| compound | space group | theory | remark | La2Pd5PtSi–Sc2Pd5PtSi mixing energy (Cm endmembers as reference) [meV atom⁻¹] |
|---|---|---|---|---|
| LaScPd5PtSi | Cm, no. 8 | SevenNet-l3i5 (machine-learned potential) | doubtful: the cell and its end members may not have kept one structure | 21.17 |